crystal; symmetry; system; method; remark; magnetic moment [μB per atom]
NiO(001) surface; Fm3̄m; t_film = 6.3 Å; RPBE; not the ground state; 0.85
NiFe; -; (110)-oriented film, approximately 9 Å thick, {100} in cubic notation, with ruthenium replacing the outermost iron; PBE; -; 1.33